Relaxed structures from a DFT study of these cases:
- bulk tetragonal (P42/nmc) ZrO2; clamped to the polar phase's lattice in its (100) plane, pseudocubic indices, fourfold axis in the plane along the polar phase's long axis
- bulk fcc Ni; stress-free
- a shorted capacitor of tetragonal (P42/nmc) ZrO2 (100) between Ni(001) electrodes; 8 cation planes thick, clamped to the polar phase's lattice, pseudocubic indices, fourfold axis in the plane along the polar phase's long axis, fcc Ni strained to fit the film, abrupt single-domain model

They can include metastable forms, forms that only their symmetry keeps from distorting, and reference structures, such as a clean host or a free molecule. Many lattices were held, and may come from another functional. Learned potentials proposed many of the starting structures, and made any amorphous part.

A periodic stack of film and electrode (54 Ni, 64 O and 32 Zr atoms, net moment 37.3 μB), relaxed in r2SCAN+rVV10 with its third lattice vector free:
150
Lattice="5.2694 5.0591 0 -5.2694 5.0591 0 0.8842 1.6441 31.6009" pbc="T T T"
Zr -0.022 5.201 0.087
Zr -2.51 7.613 0.093
Zr 2.49 7.607 0.106
Zr -0.001 10.023 0.074
O 1.169 1.364 1.077
O -1.191 3.744 1.117
O 1.477 3.903 1.137
O 3.775 6.255 1.138
O 1.128 6.419 1.427
O -1.141 8.795 1.405
O -3.854 3.836 1.481
O -1.432 6.328 1.471
Zr 0.006 2.541 2.394
Zr 2.622 5.08 2.52
Zr -2.628 5.072 2.565
Zr -0.012 7.614 2.701
O 0.999 3.833 3.686
O 4.235 6.33 3.686
O -3.688 6.372 3.715
O -1.603 3.801 3.782
O 3.629 3.836 3.876
O 1.616 6.305 3.911
O -1.044 6.365 3.992
O 1.031 8.84 4.008
Zr 0.065 5.028 5.101
Zr 5.169 5.119 5.077
Zr -2.627 7.538 5.11
Zr 2.612 7.653 5.124
O 1.028 1.291 6.282
O 1.603 3.81 6.305
O 3.658 6.316 6.314
O -1.032 3.794 6.361
O 1.019 6.296 6.438
O -1.028 8.87 6.376
O -1.62 6.362 6.465
O 1.62 8.807 6.505
Zr 0.024 2.517 7.625
Zr 2.616 5.067 7.632
Zr -2.597 5.043 7.686
Zr -0.012 7.61 7.658
O -3.676 6.345 8.838
O 1.03 3.812 8.858
O 3.66 3.784 8.871
O 4.222 6.317 8.869
O -1.575 3.794 8.968
O -1.014 6.327 8.961
O 1.616 6.297 8.986
O 1.052 8.824 9.002
Zr 0.026 5.049 10.206
Zr -2.614 7.569 10.179
Zr 2.623 7.596 10.214
Zr -0.026 10.127 10.153
O 1.023 1.303 11.338
O 1.622 3.815 11.404
O -1.007 8.804 11.364
O -1.019 3.795 11.523
O -1.602 6.298 11.456
O 1.037 6.302 11.537
O 3.675 6.315 11.476
O 1.613 8.82 11.557
Zr 0.026 2.46 12.713
Zr 2.569 5.091 12.74
Zr -0.008 7.634 12.729
Zr -2.536 5 12.758
O -3.668 6.334 13.834
O -1.592 8.808 13.84
O 1.016 3.812 13.929
O -0.998 6.28 13.959
O 4.234 6.316 14.054
O 1.049 8.806 14.123
O -1.603 3.789 14.151
O 1.632 6.285 14.153
Zr -2.629 7.57 15.138
Zr 0.007 5.04 15.317
Zr -0.008 10.11 15.273
Zr 2.622 7.585 15.443
O 1.499 3.703 16.412
O -4.057 6.288 16.359
O -1.501 6.386 16.432
O -1.211 8.856 16.363
O -1.151 3.867 16.7
O 1.149 6.221 16.7
O 3.817 6.379 16.721
O 1.456 8.76 16.759
Zr 0.132 2.515 17.735
Zr 2.645 4.925 17.749
Zr -0.134 7.57 17.742
Zr -2.642 5.159 17.766
O 1.056 4.037 18.792
O -4.211 6.032 18.826
O -1.041 6.035 18.804
O -1.076 9.109 18.829
Ni 0.003 5.038 20.185
Ni -0.038 1.679 20.339
Ni -3.492 4.983 20.348
Ni 3.474 5.102 20.344
Ni 1.769 6.781 20.273
Ni 0.016 8.399 20.346
Ni 3.487 8.367 20.269
Ni 1.785 3.331 20.439
Ni -1.793 6.737 20.438
Ni -0.03 3.365 22.066
Ni -1.757 4.997 22.072
Ni 1.741 5.081 22.068
Ni -3.522 6.714 22.12
Ni 0.015 6.714 22.069
Ni 3.516 6.728 22.066
Ni -1.762 8.421 22.121
Ni 1.735 8.415 22.069
Ni -0.009 10.1 22.121
Ni 1.741 3.369 23.825
Ni -0.005 5.035 23.825
Ni 3.503 5.055 23.848
Ni -1.761 6.716 23.83
Ni 1.749 6.729 23.84
Ni 5.261 6.734 23.846
Ni 3.503 8.406 23.84
Ni -0.007 8.405 23.853
Ni 1.752 10.085 23.855
Ni -0.006 3.36 25.595
Ni -1.764 5.032 25.587
Ni 1.749 5.036 25.595
Ni -3.525 6.74 25.577
Ni -0.007 6.71 25.585
Ni 3.502 6.731 25.61
Ni -1.766 8.42 25.58
Ni 1.756 8.396 25.61
Ni -0.012 10.11 25.603
Ni -1.764 6.724 27.313
Ni -0.012 8.404 27.311
Ni 1.749 10.111 27.311
Ni 1.763 3.35 27.368
Ni -0.017 5.039 27.37
Ni 3.481 5.051 27.368
Ni 1.757 6.686 27.368
Ni 5.253 6.768 27.365
Ni 3.529 8.402 27.37
Ni 1.714 8.438 28.992
Ni 0.017 10.085 28.995
Ni -1.729 5.026 29.097
Ni 0.027 6.668 29.091
Ni -3.55 6.776 29.087
Ni -1.79 8.423 29.093
Ni 0.019 3.4 29.167
Ni 1.732 4.99 29.164
Ni 3.5 6.736 29.256
O -2.825 5.728 30.61
O 4.548 5.735 30.634
O -0.69 7.713 30.608
O 2.444 7.739 30.642
